Calculated properties

Calculations on cation–anion codoped Pca2₁ HfO2 (Al on 3.12% of cation sites, H on 1.56% of anion sites) (cell and ions relaxed to zero stress, single Hf31AlO63H SQS cell, single-domain state, 1 along the long axis, 3 along P measured from the fluorite phase) with PBEsol (remark: not checked against measurements) yield an elastic constant C11 of 375 GPa, an elastic constant C22 of 388 GPa, an elastic constant C33 of 379 GPa, an elastic constant C23 of 128 GPa, an elastic constant C13 of 114 GPa and an elastic constant C12 of 146 GPa.